First-principles data

[PBEsol] VMo₇ (space group R3̄m), point defect Nb(V), 1/4 substitution: density of states within about 0.4 eV of the Fermi level = 0.567 states/eV per atom